{"formula": "Zr6Ni16Ge7", "sg": "Fm-3m", "xc": "r2SCAN meta-GGA", "colour CIELAB (L*)": 78, "colour CIELAB (a*)": 1, "colour CIELAB (b*)": 5, "colour CIELAB (C*)": 5}
{"formula": "RaSrPdO2F2", "sg": "#107", "xc": "r2SCAN meta-GGA", "field gradient Vzz (Ra) [×10²¹ V/m²]": -36.0, "field gradient's asymmetry (Ra)": 0.00, "field gradient Vzz (Sr) [×10²¹ V/m²]": -0.87, "field gradient's asymmetry (Sr)": 0.00, "quadrupole coupling size (Sr) [MHz]": 6.38, "highest NQR line (Sr) [MHz]": 1.06}